DFT results

| Crystal | Symmetry | Case | Theory | Remark | net magnetization [μ_B/atom] |
|---|---|---|---|---|---|
| CoFe₂Se₄(010) surface | C2/m | 8.7 Å slab | DFT-r2SCAN | doubtful | 0.60 |